Calculated properties

crystal, symmetry, case, functional, result
SnTaNbO6, Cm, +1% biaxial strain in the (001) plane, PBEsol, "energy relative to the unstrained cell 1.833 meV/atom; mean in-plane stress, positive in tension 2.038 GPa"
CeRbS2, No. 166, -, HSE06, computed band gap 2.58 eV